Simulation summary

Task: estimate the r2SCAN+rVV10 result for CrAsSe4 (space group C2/m).
Answer: local magnetic moment on Cr 2.66 μB

Q: What does DFT-r2SCAN give for the Pd-Zn compound Pd3Zn7 (space group C2/m)?
A: The Pd 4d projected DOS at the Fermi level (states/eV per Pd atom) is 0.18 and the Zn 3d projected DOS at the Fermi level (states/eV per Zn atom) is 0.007.

Q: What does r2SCAN+U give for BaLaCoO4 (space group P212121)?
A: The calculated band-gap energy is 1.81 eV.

Q: What does r2SCAN+U+rVV10 give for TlFeO2Br2 (space group Pmm2)?
A: The electron effective mass is 0.51 m_0.

Q: What does DFT-r2SCAN give for the Mg-Hf-Rh compound Mg2HfRh3 (space group P-3m1)?
A: The E_f is -0.80 eV atom⁻¹.

Q: What does DFT-r2SCAN give for the lanthanum gallium carbide La4GaC (space group Cmc2_1)?
A: The bulk modulus B is 39 GPa.

Q: What does r2SCAN+rVV10 give for Tl4OSe (space group P2_1/m)?
A: The electric field gradient Vzz at O is -0.82 ×10²¹ V/m², the ηQ(O) is 0.47, the O NQCC (absolute value) is 0.505 MHz, the highest ν_NQR(O) is 0.146 MHz, the electric field gradient Vzz at Se is 2.75 ×10²¹ V/m² and the ηQ(Se) is 0.90.

Q: What does DFT-r2SCAN give for Ni10ZnP3 (space group P-3m1)?
A: The lightness (L*) is 78, the CIELAB red-green coordinate a* is 1, the CIE b* is 7 and the C* value in CIELAB color space is 7.

Task: estimate the r2SCAN+U result for the lithium indium titanium chloride LiIn2TiCl6 (space group P-1).
Answer: ΔE_hull 2 meV per atom and volumetric mass density 3.37 g/cm³

Task: estimate the DFT-r2SCAN result for scheelite scandium vanadate.
Answer: effective mass of holes in the a–b plane 1.9 m_0 and hole eff. mass (c direction) 41 m_0

Task: estimate the r2SCAN+U result for ZnMnSiO5 (space group P-1).
Answer: shear modulus μ 63.9 GPa, Young modulus 166 GPa, Poisson ratio 0.30, volumetric mass density 4.60 g/cm³, bulk modulus 117 GPa and universal anisotropic index 3.6

Task: estimate the r2SCAN with spin–orbit coupling result for Bi2O2(SO4) (space group C2/c).
Answer: valence-band spin splitting 0.00 meV, valence-band spin-splitting strength αv 0.00 eV Å, spin splitting ΔCB 0.00 meV and spin-splitting coefficient αCB 0.00 eV Å

Q: What does r2SCAN with spin–orbit coupling give for K2VO2(PO4) (space group P2_1/c)?
A: The valence-band spin splitting is 0.00 meV, the valence-band spin-splitting strength αv is 0.00 eV Å, the spin splitting ΔCB is 0.00 meV and the spin-splitting coefficient αCB is 0.00 eV Å.

Q: What does DFT-r2SCAN give for the Y-Pd-Zn compound Y6Pd5Zn (space group Cmmm)?
A: The worst-axis ρ0λ is 12.9 ×10⁻¹⁶ Ω m².

Q: What does DFT-r2SCAN give for the iron beryllium silicide FeBeSi (space group I4mm)?
A: The electron occupation of the 3d subshell per iron atom is 7.1, the occupied Fe 3d band center relative to the valence band maximum is -1.79 eV, the electron occupation of the 3p subshell per silicon atom is 2.6 and the occupied Si 3p band center relative to the valence band maximum is -4.71 eV.

Task: estimate the r2SCAN with spin–orbit coupling result for C2H10O3S (space group P21/c).
Answer: valence-band spin splitting 0.00 meV, valence-band spin-splitting strength αv 0.00 eV Å, spin splitting ΔCB 0.00 meV and spin-splitting coefficient αCB 0.00 eV Å